Calculated properties

Formula & Symmetry & Case & Method & Result \\
\hline
MgBeZn2O4 (magnesium beryllium zinc oxide) & I-42m & - & PBEsol & lowest ω_opt(Γ) (< 0 if imaginary) 163.8 cm^-1; average high-frequency dielectric constant 3.822; isotropically averaged refractive index n(λ → ∞) 1.955; optical anisotropy Δn (ne − no) 0.003 \\
Ti2TaNb3 intermetallic & Cmmm & - & PBEsol & lowest ω_opt(Γ) (< 0 if imaginary) 76.71 cm^-1 \\
Cu2SiS3 & Cmc2_1 & - & r²SCAN & lowest ω_opt(Γ) (< 0 if imaginary) 68.89 cm^-1; average high-frequency dielectric constant 7.817; isotropically averaged refractive index n(λ → ∞) 2.796 \\
YIn2AlN4 (yttrium indium aluminum nitride) & I-4 & - & LDA & lowest ω_opt(Γ) (< 0 if imaginary) 135.1 cm^-1 \\
Nb4Cu intermetallic & Fmmm & - & PET-OMAD-S (machine-learned potential) & lowest ω_opt(Γ) (< 0 if imaginary) 62.66 cm^-1 \\
InAl3N2As2 & P3m1 & - & PBEsol & lowest ω_opt(Γ) (< 0 if imaginary) 44.37 cm^-1 \\
lanthanum fluorosulfide & Pnma & - & r²SCAN & lowest ω_opt(Γ) (< 0 if imaginary) 46.75 cm^-1; directionally averaged lattice thermal conductivity κL at 300 K 5.359 W/m·K; orientation-averaged phonon thermal conductivity at 300 K for isotopically pure material 5.364 W/m·K \\
CdIn4P4Se & R3m & +3.6% shear strain between [1-100] and [11-20] & SevenNet-0 (machine-learned potential) & lowest ω_opt(Γ) (< 0 if imaginary) 29.49 cm^-1 \\